First-principles data

| crystal | symmetry | system | theory | remark | result |
|---|---|---|---|---|---|
| cadmium cyanamide (CdCN<sub>2</sub>) | R-3m | - | GGA-PBEsol | - | bulk modulus 98 GPa |
| AgSn<sub>2</sub> | Pnnm | - | r²SCAN | - | volume 26 Å³/atom |
| Zr<sub>4</sub>PtGe | I422 | - | OFR2 | - | volume 20 Å³/atom |
| NbRh | P2/m | at 12 GPa | r²SCAN | - | lattice constant a 4.787 Å; lattice constant b 2.794 Å; lattice constant c 6.901 Å; density 10.87 g/cm³; mean distance to the nearest neighbour 2.703 Å; shortest distance from Rh to its first shell of neighbours 2.695 Å |
| ScRuNiZn | Pmmm | - | PET-OMat-S (machine-learned potential) | without LO-TO splitting | top optical phonon 267 cm-1 |
| Mg5InZn | P4/mmm | - | SevenNet-0 (machine-learned potential) | - | elastic constant C44 11.67 GPa; Poisson's ratio (Hill average) 0.367; longitudinal speed of sound in a polycrystal 4.103 km/s; transverse speed of sound in a polycrystal 1.882 km/s; elastic Debye temperature 222.4 K |
| TiBiS2 | P-6m2 | +3.6% shear strain between [11-20] and [0001] | WC | - | net moment 0.0 μB/atom |
| MnCo | Pmma | at 2 GPa | HSE | - | calculated band gap 0.0 eV |